crystal; symmetry; system; theory; remark; ⁷⁵As NQCC [MHz]; spin density integrated over the atom's Voronoi cell [electrons]
zinc-blende GaAs; F-43m; S on As's site next to interstitial H, charge +1, spin 1/2, about C3v symmetry, nucleus: As with 4 Ga at 2.42 to 2.45 Å, 4.57 Å from the atom with the most spin, mean of 3 alike; PBEsol on HSE06 geometries; this charge is never the stable one; 5.41; 0.042